{"formula": "Cd2Ga2O5", "sg": "P-3m1", "xc": "rev-vdW-DF2", "volume [Å³/atom]": 11.9}